| crystal | symmetry | system | theory | remark | substitution energy [eV] |
|---|---|---|---|---|---|
| cubic perovskite barium zirconate | - | rhodium atom occupying a zirconium lattice site (RhZr), 1/7 substitution | LDA | doubtful: it includes the strain energy of another functional's geometry | 8.42 |
| SrCaHgP$_{2}$ | Cmc2$_{1}$, orthorhombic | yttrium atom occupying a strontium lattice site (YSr), 1/6 substitution | r2SCAN | - | 0.76 |
| Ca$_{3}$Ga$_{2}$Ge$_{4}$ | C2/m, monoclinic | arsenic atom occupying a germanium lattice site (AsGe) (next to 1 Ga and 2 Ge), 1/12 substitution | HSE06 | - | -0.16 |
| In$_{2}$Ga$_{4}$Te$_{5}$Se | - | iodine atom occupying a tellurium lattice site (ITe) (site 3 of 5) in a sheet, 1/15 substitution | PBEsol | doubtful | 0.46 |
| SrZrP$_{2}$O$_{8}$ | P-1, triclinic | hydrogen atom occupying an oxygen lattice site (HO) (site 7 of 8), 1/32 substitution | r2SCAN | - | 6.29 |
| CZTS | I-4, tetragonal | tellurium atom occupying a zinc lattice site (TeZn), 1/4 substitution | PET-OMat-S (machine-learned potential) | - | 3.25 |
| Pb$_{5}$SnTe$_{6}$ | P2/m, monoclinic | selenium atom occupying a tellurium lattice site (SeTe) (site 2 of 4), 1/12 substitution | HSE06 | doubtful: it includes the strain energy of another functional's geometry | -0.16 |
| ordered In$_{0.5}$Ga$_{0.25}$Al$_{0.25}$Sb | P-4m2, tetragonal | cadmium atom occupying an indium lattice site (CdIn) (site 2 of 3), 1/8 substitution | r2SCAN | - | 0.63 |
| silver dichromate | C2/m, monoclinic | niobium atom occupying a chromium lattice site (NbCr), 1/6 substitution | r2SCAN+rVV10 | - | -1.74 |
| ordered Hf$_{0.5}$Zr$_{0.5}$O$_{2}$ | I4$_{1}$md, tetragonal | titanium atom occupying a hafnium lattice site (TiHf), 1/4 substitution | r2SCAN | - | 1.57 |
| La3B2N4 | Immm | O substituting for N, 1 in 16 | SevenNet-0 (machine-learned potential) | - | -2.60 |
| Pt3In2 | P63/mmc | Pb substituting for In (site 2 of 3), 1 in 16 | r2SCAN | - | 1.12 |
| dimanganese nitride | P-31m, trigonal | oxygen atom occupying a nitrogen lattice site (ON) (site 1 of 2), 1/9 substitution | r2SCAN+rVV10 | - | -0.64 |
| α-titanium aluminum carbide 312 | - | boron atom occupying a carbon lattice site (BC), 1/16 substitution | r2SCAN+SOC | - | 1.55 |
| SnW2MoS8 | P-6m2 | Cl substituting for S (site 2 of 4), 1 in 24 | rVV10 | - | 1.19 |
| tungsten diphosphide | Cmc2$_{1}$, orthorhombic | lead atom occupying a tungsten lattice site (PbW), 1/12 substitution | r2SCAN | - | 5.47 |
| ordered Hf$_{2.5}$Zr$_{0.5}$C$_{2}$N | P3m1, trigonal | sulfur atom occupying a carbon lattice site (SC) (site 1 of 4), 1/16 substitution | r2SCAN+SOC | doubtful: it includes the strain energy of another functional's geometry | 1.18 |
| Mn | I-43m | Co substituting for Mn (site 1 of 4), 1 in 29 | r2SCAN | doubtful | 1.09 |
| YScB4 | P6/mmm | Hf substituting for Y, 1 in 9 | vdW-DF3-opt2 | - | -0.94 |
| molybdenum phosphide | P3m1, trigonal | magnesium atom occupying a molybdenum lattice site (MgMo), 1/18 substitution | PBEsol | - | 1.83 |
| CsRbMgSn | Amm2, orthorhombic | phosphorus atom occupying a tin lattice site (PSn) (site 1 of 2), 1/8 substitution | r2SCAN+D3(BJ)-ATM | doubtful | -0.43 |
| germanium difluoride | P2$_{1}$2$_{1}$2$_{1}$, orthorhombic | lead atom occupying a germanium lattice site (PbGe), 1/8 substitution | HSE06 | doubtful: it includes the strain energy of another functional's geometry | -1.09 |
| strontium orthostannate | P4$_{2}$/ncm, tetragonal | tungsten atom occupying a tin lattice site (WSn), 1/4 substitution | LDA | doubtful: it includes the strain energy of another functional's geometry | -0.14 |
| Hf$_{4}$ZnN$_{3}$ | P6$_{3}$/mmc, hexagonal | fluorine atom occupying a nitrogen lattice site (FN) (site 2 of 2), 1/18 substitution | PET-MAD-S 1.6 (machine-learned potential) | - | 1.23 |